compound, symmetry, functional, bulk modulus [GPa]
AuInSc, "P-6m2, #187", MACE-MPA-0 (machine-learned potential), 89
AgAuCuSn, P21/m, PET-OMAD-S (machine-learned potential), 100
Ca2Pt2Sn, "Immm, #71", PBEsol, 88
BaO8RuV2, "P-3m1, #164", PBEsol, 75